DFT results

According to r2SCAN+SOC, n-type conduction in HfGe₂O₆ in C2/c has a Seebeck coefficient at 600 K (doping 1e+18 per cm³) of -514 μV/K, a Seebeck coefficient at 600 K (doping 1e+19 per cm³) of -318 μV/K, a Seebeck coefficient at 600 K (doping 1e+20 per cm³) of -142 μV/K and a Seebeck coefficient at 600 K (doping 1e+21 per cm³) of -49 μV/K.
At the DFT-r2SCAN level, the copper titanium selenide Cu₂TiSe₃ in C2/m (evaluated at temperature T = 300 K) shows a frequency below which heat is carried in 100 nm grains (50%) of 41 cm-1 and a frequency below which heat is carried in 100 nm grains (90%) of 115 cm-1.